According to r²SCAN+rVV10, the NbSe3 (10-2) surface (space group P21/m) (remark: perhaps lowered by a distortion) has a surface energy of 0.33 J/m2.
At the r²SCAN level, the (101) surface of Ra2Ge (space group Pnma) shows a surface energy of 0.50 J/m2.
According to r²SCAN, the AsIO5 (111) surface (space group Cc) has a surface energy of 0.35 J/m2.
According to r²SCAN, the TiZr4SiSb2 (310) surface (space group I4/mcm) has a surface energy of 1.64 J/m2.
According to r²SCAN, the Al4Fe3Mn2 (107) surface (space group I4/mmm) has a surface energy of 1.64 J/m2.
According to r²SCAN, the (10-11) surface of CaCdPb (space group P-62m) has a surface energy of 0.69 J/m2.
According to GGA-PBEsol, the TbKTe4 (112) surface (space group P4/nbm) has a surface energy of 0.41 J/m2.
At the r²SCAN level, the Ga2V3TiC2 (0001) surface (space group P3m1) shows a surface energy of 2.48 J/m2.
According to r²SCAN, the Ga2Zn3O6 (11-20) surface (space group R3m) has a surface energy of 1.04 J/m2.
According to r²SCAN+rVV10, the ordered Sb2Te1.5Se1.5 (100) surface (space group Cm) has a surface energy of 0.16 J/m2.
At the r²SCAN level, the BeHg4S5 (132) surface (space group I-4) shows a surface energy of 0.30 J/m2.
At the r²SCAN level, the (111) surface of Mo3Al2C (space group P4132) shows a surface energy of 2.32 J/m2.